Computed values

The (100) surface of β-ZrSi [Cmcm] (11.2 Å film) was studied in r²SCAN, where its γ_surf equals 2.43 J/m2.
Within LDA, a (010) surface slab of YPt2In (about 9 Å thick (on the ordered crystal's own axes)) is found to have an average DOS within approximately ±0.2 eV of the Fermi level of 0.459 states/eV per atom.
Within HISS, La2CuSn6 [Amm2] (remark: doubtful) is found to have an average DOS within approximately ±0.2 eV of the Fermi level of 0.165 states/eV per atom.
Within HISS, the (100) facet of TaAlB [Cmcm] (4.9 Å film) (remark: doubtful: it includes the strain energy of another functional's geometry) is found to have a γ_surf of 3.18 J/m2.
Lu3Ru2Ni [P4/mmm] was studied in PET-OMat-S (machine-learned potential), where its VRH shear modulus G equals 50.49 GPa, its Hill-averaged Young's modulus equals 131.9 GPa, its elastic stiffness c11 equals 218.6 GPa, its elastic stiffness c12 equals 62.43 GPa, its elastic stiffness c13 equals 65.73 GPa and its elastic stiffness c33 equals 198.3 GPa.
Within r²SCAN, the (100) facet of BaPtIn3 [P4/nmm] (7.2 Å film) is found to have a mean nearest-neighbor separation of 2.917 Å, a separation of the film's two opposite outermost atomic planes of 5.420 Å and a min. internuclear distance of 2.647 Å.
Within LDA, IrRhGe4 [Fddd] is found to have an average DOS within approximately ±0.4 eV of the Fermi level of 0.401 states/eV per atom.
Within r²SCAN+D4, a 2D form of LuOBr [R-3m] (1 layer) is found to have a cleavage energy of 0.17 J/m2.
Within EAM (force field), the (010) surface of WMo [Amm2] (4.4 Å film) is found to have a γ_surf of 2.36 J/m2.
Within r²SCAN+SOC, the (0001) surface of Nb4W3 [R-3m] (13.0 Å film) is found to have a γ_surf of 3.34 J/m2.
W2Pt6CuAg3 [I4mm] was studied in LDA (remark: doubtful: it includes the strain energy of another functional's geometry), where its ΔE_f equals -0.12 eV per atom.
A (110) surface slab of RhPtPd2Ga2 (about 7 Å thick (on the ordered crystal's own axes), with Sn for the outermost Ga) was studied in PBEsol, where its workfunction equals 4.64 eV.
A (10-10) surface slab of Ta2Fe3Co (about 12 Å thick (on the ordered crystal's own axes)) was studied in LDA, where its net magnetic moment μ equals 0.57 Bohr magnetons per atom.
Within r²SCAN, ZrMoCN [P3] is found to have a lattice parameter along the a axis of 5.350 Å and a c-axis length of 5.904 Å.
Within optB88-vdW, neutral antimony on the bismuth site in Li2BiSbTe4 [P2/m] (32-atom cell) is found to have a computed widest gap in the density of states around E_F of 0.680 eV and a computed energy of the lowest unoccupied state relative to the highest occupied state of 0.680 eV.
The (0001) facet of Au2Sn3 [P63/mmc] (19.7 Å film) was studied in r²SCAN+rVV10 (remark: doubtful), where its average DOS within approximately ±0.2 eV of the Fermi level equals 0.387 states/eV per atom.
A neutral lithium interstitial in Nb2W2STe7 [P3m1] (36-atom cell, from the pure elements) was studied in MACE-MPA-0 (machine-learned potential) (remark: doubtful: it includes the strain energy of another functional's geometry), where its E_form equals -1.04 eV.
Within LDA, Ta2Te3 [P21/m] is found to have a computed bandgap energy of 0.00 eV.
CaRuCuSi2 [I-4m2] was studied in HSE03, where its average DOS within approximately ±0.2 eV of the Fermi level equals 0.467 states/eV per atom.
Within HSE06, Ni substituting for Au in LaAu2ZnGa [I-4m2] (1 in 10) (remark: doubtful: it includes the strain energy of another functional's geometry) is found to have a ΔE_sub of 0.53 eV.
Cd3SnTe4 [Pm-3m] was studied in r²SCAN, where its mass per unit volume equals 6.927 g/cm3, its mean nearest-neighbor separation equals 3.071 Å, its lattice parameter along the a axis equals 6.141 Å, its average nearest-neighbor distance around Sn (CN = 6) equals 3.071 Å and its average nearest-neighbor distance around Cd (CN = 6) equals 3.071 Å.
Within r²SCAN, a neutral nitrogen vacancy (next to 1 Ga) in In2Ga2N3As [R3m] (32-atom cell, from the pure elements) is found to have an E_form of 1.74 eV.
Within SOGGA, antimony on the tellurium site (next to 2 Cu) in YCuTe2 [P2/m] (1 in 16) is found to have a computed energy of the lowest unoccupied state relative to the highest occupied state of 0.000 eV.
The (110) facet of Ti2MoPd [Fm-3m] (4.4 Å film) was studied in PBEsol, where its average DOS within approximately ±0.2 eV of the Fermi level equals 0.794 states/eV per atom.
A neutral hydrogen interstitial in MnCr2GeS6 [R3] (30-atom cell) was studied in HSE12, where its computed energy of the lowest unoccupied state relative to the highest occupied state equals 0.000 eV, its total spin moment per cell equals 31.97 μ_B and its highest spin magnetic moment among all atomic sites equals 4.477 μ_B.
Within GAM, a 2D form of ordered HfS1.5Se0.5 [Pm] (2 layers) is found to have an electron effective mass m* of 0.45 m₀.
Within HSE06, a (10-10) film of TiNbNi2Zn2 (about 15 Å thick, with Co for the outermost Ni) is found to have a net magnetic moment μ of 0.14 Bohr magnetons per atom.
Within PBEsol, the (11-20) facet of Sc2Pd3Sn2 [R3m] (4.5 Å film) is found to have a γ_surf of 1.29 J/m2.
The (110) facet of PdNi4 [I4/m] (4.0 Å film) was studied in r²SCAN, where its average DOS within approximately ±0.2 eV of the Fermi level equals 0.937 states/eV per atom, its electron spin polarization in an energy window around E_F equals -68.15 % and its highest spin magnetic moment among all atomic sites equals 1.007 μ_B.
The (110) facet of WCo3Al2 [P4/mmm] (3.9 Å film) was studied in r²SCAN, where its mean nearest-neighbor separation equals 2.449 Å, its separation of the film's two opposite outermost atomic planes equals 2.273 Å and its min. internuclear distance equals 2.394 Å.
Within rVV10, HfZrS2Te2 [P2/m] (remark: without LO-TO splitting) is found to have a highest optical phonon frequency at Γ of 288 cm-1.
Within PBEsol, the (110) surface of Hf5Mn4Ga [P4/mmm] (4.5 Å film) is found to have a net magnetic moment μ of 0.69 Bohr magnetons per atom.